alpha-quartz SiO2 (P3221), P on Si's site next to interstitial H, charge -1, spin 1/2, about C1 symmetry, nucleus: O with 1 Si at 1.59 Å and 1 P at 1.72 Å, 1.72 Å from the atom with the most spin; r2SCAN on HSE06 geometries (remark: this charge is never the stable one); quadrupole coupling eQVzz/h of ¹⁷O: -5.59 MHz; net spin on the atom (in its Voronoi cell): 0.071 electrons
thiophene adsorbed on bare Ru(0001), adsorbed without dissociation, 0.99/nm²; r2SCAN+rVV10 (remark: this method missed its lab check; at best metastable, as a reacted form is lower in r2SCAN+rVV10); adsorption energy (negative if bound): -2.95 eV
amorphous HfO2 with 6.7 OH per nm², reaction OH* + tBuCOOH → O2CtBu* + H2O (tBuCOOH = pivalic acid), 1.19 nm² cell, gas at 10 Pa; transition-state theory on HSE06-D3(BJ)//r2SCAN+rVV10 (remark: r2SCAN+rVV10 missed its lab check on sticking probabilities; an upper limit; no saddle was found; one patch of a glass that a learned potential made; other bonds change too; with estimated vibrations); log10 of the net rate per site in s⁻¹, ignoring competing reactions (150 °C): 4.4; log10 of the net rate per site in s⁻¹, ignoring competing reactions (250 °C): 4.4; log10 of the net rate per site in s⁻¹, ignoring competing reactions (350 °C): 4.3; log10 of the net rate per site in s⁻¹, ignoring competing reactions (450 °C): 4.3
amorphous InGaZnO4, In atom (bonded to 4 O and 1 H; to 4 O without the defect; 2.16 Å from the defect) at an O vacancy holding one H (charge -1; as H on metal; the missing O was bonded to 2 In and 1 Ga; nearest metals In at 1.9 Å, In at 2.5 Å, Ga at 3.1 Å, Ga at 3.7 Å and Ga at 3.8 Å); LAK on r2SCAN geometries (remark: such values missed their lab check, which had only other elements; a learned potential made the glass; it may ionize in a larger cell; metals trap two of the electrons, and in HSE06 such forms are almost never as stable as charge +1); quadrupole coupling C_Q of ¹¹⁵In: 304 MHz